Calculated properties

scandium monogermanide (ScGe) (space group C2/c, No. 15), arsenic dopant on a germanium site, substitution level 1/14
functional: MACE-MPA-0 (machine-learned potential)
substitution energy: -0.4 eV

ZrWGe (space group Pnma)
functional: r2SCAN
density of states within about 0.4 eV of the Fermi level: 0.382 states/eV per atom